DFT results

Formula & Space group & System & Theory & Remark & Result \\
\hline
gaseous SnCpMe3 & - & name: (cyclopentadienyl)trimethyltin & ωB97M-V without VV10//ωB97X-D3(BJ) & - & molecular dipole moment 1.58 D \\
gaseous Si(nPr)Cl3 & - & name: trichloro(propyl)silane & r2SCAN-D4//ωB97X-D3(BJ) & not checked against measurements & vertical ionisation energy (VIE) 10.35 eV; ionization energy (adiabatic) 9.69 eV; vertical detachment energy of the anion 2.54 eV \\
the aqueous cleavage of the Si-Ge bond of Si(GeH3)(OH)2-GeH3 (a cluster model of SiGe) by water (helped by HF) & - & 3 further explicit waters, etchant at 1 mol/L, direct path with no adduct & LC-ωPBE-D3(BJ)/SMD//B3LYP-D4 & this method missed its lab check; the change with temperature is unreliable; ωB97M-V's barriers for Ge and SiGe are far above those from measured etch rates & log10 of the per-bond transition state theory rate in s⁻¹ at 80 °C in 1 M etchant -3.7 \\
amorphous In-Ga-Zn-O (In:Ga:Zn = 2:1:2) & - & In atom (bonded to 5 O; 3.64 Å from the defect) at interstitial H (charge -1; as H on metal; nearest metals Zn at 1.6 Å, Ga at 1.8 Å, In at 3.0 Å, Zn at 3.5 Å and In at 3.5 Å) & HSE06 on r2SCAN geometries & such values missed their lab check, which had only other elements; a learned potential made the glass; usually not the lowest form at this charge; includes a lasting rearrangement of the glass & indium-115 quadrupolar coupling C_Q 303 MHz \\
orthorhombic NiSi & Pnma, orthorhombic & $\mathrm{Ag_{i}}$ center & optB86b-vdW on r2SCAN geometries & not checked against measurements; it pushes an atom of Ni off its site & Ag defect formation energy (reference: elemental bulk Ag) 2.63 eV \\
4H-SiC & P63mc & Y on C's site, 4H polytype, quasi-cubic (k) C site, charge +2, 1 unpaired electron, Y relaxed off the site, no free-carrier scattering, 1e20 defects/cm³, averaged over directions & HSE06 (partly with r2SCAN force constants) + T-matrix and Boltzmann transport & the same calculation in r2SCAN missed its lab check on dopants that give free carriers; the defect's scattering is probably a little low; leaves out scattering by the defect's spin or reorientation; from a small supercell, whose images affect the defect strongly & κ$_{lat}$ at room temperature with boundary scattering (L = 20 nm) 20.2 W m-1 K-1; κ$_{lat}$ at room temperature with boundary scattering (L = 100 nm) 35.5 W m-1 K-1; κ$_{lat}$ at room temperature with boundary scattering (L = 1000 nm) 51.9 W m-1 K-1 \\
hydroxylated monoclinic HfO$_{2}$($\bar{1}$11) slab carrying 2.3 bridging and 2.3 terminal OH groups per square nanometer & - & band of the O-H stretch of OH bonded to Hf (3 modes per cell), supercell cross-section 1.3 nm² & DFT-PBEsol & such values missed their lab check in r2SCAN+rVV10 & intensity-weighted ⟨ν̃_harm⟩ 3703 cm⁻¹ \\
H$_{3}$PO$_{4}$-mediated In–N bond scission in the InN model cluster In(OH)$_{2}$(H$_{2}$O)-NHIn(OH)$_{2}$(H$_{2}$O) in water & - & 3 additional explicit waters, etchant concentration 1 mol/L, via initial coordination of the entering group to the metal & r2SCAN-D4/SMD//B3LYP-D4 & this method missed its lab check; the change with temperature is unreliable; the metal has fewer neighbors than in many solids, so may react far more easily than its film; the metal may hold too few waters; ωB97M-V's barriers on metals are below measured ones; forms with a further bridge, which can be much lower, were left out & log10 of the per-bond transition state theory rate in s⁻¹ at 80 °C in 1 M etchant 1.6; log10 of the per-bond transition state theory rate in s⁻¹ at 160 °C in 1 M etchant 3.6 \\